orthorhombic MoV2O8 [Cmm2], -0.75% [100] uniaxial strain by evGW0@PBEsol => computed smallest direct gap 2.947 eV
monoclinic MoPt2TeSe5 [Cm] by r2SCAN (remark: doubtful: it relaxed to a cell whose proportions differ from the given one's by over 8%) => computed smallest direct gap 0.354 eV